First-principles data

crystal	symmetry	theory	lattice constant a [Å]	lattice constant c [Å]	density [g/cm³]	mean distance to the nearest neighbour [Å]
Pb2ZrTiO6	I4mm	LDA	5.629	8.190	8.311	2.041